DFT results

CNH2/TiN(100) with mixed N/Ti termination | rev-vdW-DF2 (remark: this method missed its lab check) | reaction energy to form it from the gases CH4, NH3 and H2: 2.74 eV
cyclo[CH2CH2CH2CH2CH] adsorbate on the Al-terminated (110) surface of Al3Ti | r²SCAN+rVV10//rev-vdW-DF2 (remark: the same calculation in rev-vdW-DF2 missed its lab check) | E_f (vs. CH4(g), H2(g)): 4.33 eV
O interstitial near the amorphous HfO2/amorphous In3GaZn2O8 interface, 1.8 Å into the amorphous In3GaZn2O8 from interface 1, bonded to 1 Hf + 1 In + 1 O at charge +2, bonded to 2 Hf + 1 Zn at charge -2, Fermi level at the VBM of amorphous In3GaZn2O8, against O2 molecules | HISS (remark: one site in one model; not checked against measurements) | formation energy for a defect charge of 0: 0.64 eV
NH2NH adsorbed on Mo(110) precovered with 2.9 (CH3)3CN per nm², 1.75 nm² cell | r²SCAN+rVV10//rev-vdW-DF2 (remark: the same calculation in rev-vdW-DF2 missed its lab check on clean surfaces) | E_f (vs. NH3(g), H2(g)): 0.07 eV
W(110) with adsorbed SiF | optB88-vdW//rev-vdW-DF2 (remark: the same calculation in rev-vdW-DF2 missed its lab check) | reaction energy to form it from the gases HF, SiH4 and H2: -2.72 eV
Ru(CH3C(O)CC(CH3)O)(acac)(CO)2 adsorbed on Al-terminated RuAl(100), acac: acetylacetonate | RPBE//rev-vdW-DF2 (remark: the same calculation in rev-vdW-DF2 missed its lab check; a bond is so stretched that an adsorbate may be little more than its pieces) | formation energy relative to Ru(s), CH4(g), H2O(g) and H2(g): 13.88 eV
Ir(cod) adsorbed on Ir(211), cod: 1,5-cyclooctadiene | RPBE//rev-vdW-DF2 (remark: the same calculation in rev-vdW-DF2 missed its lab check) | formation energy with Ir(s), CH4(g) and H2(g) as reference states: 8.00 eV
N occupying the oxygen site in underdense a-InGaZnO4 (ρ = 4.75 g cm⁻³), at an O site originally bonded to Ga at 1.82 Å, In at 2.07 Å, In at 2.17 Å, Fermi level at the conduction band minimum, against ½N2 and ½O2 | DD-PBE0 (remark: a learned potential made the glass; not checked against measurements, and a related check on crystals missed; a single hole may be bound too weakly; one site in one model) | energy of formation for charge state 0: 4.69 eV
cyclo-C(CF3)CHC(CF3)OSiO adsorbed on Cu(111) | optB88-vdW//rev-vdW-DF2 (remark: the same calculation in rev-vdW-DF2 missed its lab check) | formation energy with gas-phase HF, CH4, H2O, SiH4 and H2 molecules as reference: 8.07 eV
Me-amd adsorbed on Al/Ni-terminated NiAl(110) precovered with 12.8 Al per nm², 0.94 nm² cell, Me-amd: N,N'-dimethylacetamidinate | rev-vdW-DF2 (remark: this method missed its lab check on clean surfaces) | reaction energy to form it from the gases CH4, NH3 and H2: 2.88 eV | shift in adsorption energy vs. the clean surface (positive if weaker): -0.30 eV
chlorine interstitial (Cl_i) in amorphous In-Ga oxide with In:Ga = 1:1, at a site where it rests at charge -1 as a chloride ion, with Cl bonded to In at 2.47 Å, In at 2.80 Å, Fermi level at the conduction band minimum, against ½Cl2 | HSE06 (relaxed in HSE06) (remark: a learned potential made the glass; not checked against measurements; one site in one model; includes a lasting rearrangement of the glass) | energy of formation for charge state -1: -0.14 eV
an interstitial O2 molecule in amorphous Ga-Zn oxide (Ga:Zn = 1:5), at a site beside a void where it rests at charge 0 as a triplet O2 molecule, with O bonded to Zn at 2.29 Å, and O bonded to Zn at 2.44 Å, Fermi level at the conduction band minimum, against O2 gas | r²SCAN (remark: a learned potential made the glass; not checked against measurements, and a related check on crystals missed; without dispersion; one site in one model; includes a lasting rearrangement of the glass) | energy of formation for charge state -2: -0.32 eV